Computed values

Compound & Symmetry & System & Functional & Remark & Substitution energy E_sub [eV] \\
\hline
Sr2Ag4BiSb3 & C222 & Ga on the Sb site (Ga_Sb) (4-fold site), sublattice concentration 1/9 & r2SCAN & doubtful & 0.34 \\
Y2IrRh3Ge4 & C222 & Bi on the Ge site (Bi_Ge) (next to 1 Ge and 4 Rh), sublattice concentration 1/12 & optB88-vdW & doubtful: it includes the strain energy of another functional's geometry & 2.04 \\